First-principles data

Crystal & Functional & Remark & ΔE$_{ST}$ (singlet minus triplet) [kJ mol⁻¹] \\
\hline
gaseous Ni(EtCp)(HCOO) & r2SCAN-D4//ωB97X-D3(BJ) & the singlet is spin-contaminated, so the true gap may be twice this & 13.1 \\